Computed values

InN in P6₃mc, threading edge dislocation (TED), 1/3⟨11-20⟩ dislocation on (1-100), line parallel to [0001], energetically preferred core among those found, dipole separation 19 Å by r2SCAN (remark: not checked against measurements) -> pre-logarithmic factor of the dislocation elastic energy 0.529 eV/Å, dislocation excess volume per unit length 0.7 Å³/Å